Formula  Symmetry  System  Functional  Remark  Result  expt.
In2Te3  R-3m  sheet, 2 layers  PBE+D3(BJ)  -  average nearest-neighbor distance 2.927 angstrom; thickness between the outermost atoms 16.29 angstrom; mean interlayer d-spacing 9.383 angstrom  -
rhombohedral Sb$_2$Se$_3$  -  two-dimensional (2D) nanosheet, 1 layer thick  r2SCAN+D3(BJ)  -  enthalpy of formation -0.22 eV per atom  -
Cd$_3$Se$_4$Zn  P-43m  -  Stillinger-Weber (force field)  -  V/N 26.4 Å³/atom  -
Zr3Se2S4  -  sheet  LDA  -  E$_{vac}$ − E$_{CBM}$ 5.41 eV  -
Ag3Zn3Sn2  Pmm2  Cd substituting for Sn (site 2 of 2), 1 in 8  r2SCAN  -  substitution energy E$_{sub}$ -0.59 eV  -
AlGa$_2$P$_3$  P3m1  -  PBEsol  -  lattice parameter along the a axis 3.841 angstrom; lattice constant c 18.99 angstrom  -
GaInP$_2$  R3m  mercury incorporated on the indium sublattice (Hg$_{\mathrm{In}}$) (site 1 of 2), site fraction 1/8  RPBE  doubtful: the moment doesn't fit the electron count, so bands are partly filled on this k-mesh  calculated widest gap in the density of states around E$_F$ 0.707 eV; calculated ε(lowest unoccupied) − ε(highest occupied) 0.000 eV  undoped Ga0.5In0.5P (alloy, F-43m): band gap = 1.9 eV (298 K, direct, random alloy (disordered Ga/In))
MgZnS2  R3m  (11-20) surface, 3.9 Å film  PBEsol  -  average nearest-neighbor distance 2.264 angstrom; geometric slab thickness excluding atomic radii 2.380 angstrom; shortest nearest-neighbor distance 2.224 angstrom  -
zinc-blende GaP  -  -  PBEsol  -  static ε$_r$ 12.7  static permittivity = 11.1 (zincblende, 300 K)
CN$_2$Nb$_2$V  I4/mmm  (110) face, 6.5 Å thick film  PBEsol  -  γ$_{surf}$ 1.51 J m⁻²  -
hexagonal InN  -  (10-10) face, 15.3 Å thick film  PBEsol  -  E$_{vac}$ − E$_{CBM}$ 5.04 eV  InN (P63mc): electron affinity = 5.7 eV
Ge$_3$N$_8$Zr$_3$  R3  carbon incorporated on the nitrogen sublattice (C$_{\mathrm{N}}$) (next to 3 Ge), site fraction 1/16  PBE  -  lattice parameter along the a axis 10.23 angstrom; lattice constant c 6.466 angstrom; average distance from the dopant site to its 3 nearest neighbors 2.046 angstrom; relative change in volume per atom 1.663 %  -
AlAs$_2$Ga  Pmn2$_1$  -  LDA  doubtful: it includes the strain energy of another functional's geometry  enthalpy of formation -0.38 eV per atom  -
O$_2$Ti-II  Pbcn  (001) face, 9.9 Å thick film  Buckingham (force field)  -  γ$_{surf}$ 1.90 J m⁻²  O2Ti (rutile, P42/mnm): mean surface energy = 2.2 J/m² (surface enthalpy)
CrNa$_4$O$_8$S  Amm2  -  PBE  -  orientationally averaged effective hole mass (harmonic average) 3.998 mₑ  -
Hg$_3$S$_2$Se  Cm  (010) face, 19.0 Å thick film  PBEsol  -  γ$_{surf}$ 0.21 J m⁻²  -